DFT results

| formula | method | E − E_start [eV] |
|---|---|---|
| Si: the Si(001) surface with 2 Cl and 1 Si added, structure 73f537 | PBEsol | 0.05 |